| Compound | Theory | Energy of formation [eV per atom] | lab value |
|---|---|---|---|
| cubic Laves phase ZrZn2 | rev-vdW-DF2 | -0.31 | formation enthalpy = -148 kJ/mol (298 K) |
| η-carbide-type Ti4Ni2O | revTPSS | -1.10 | - |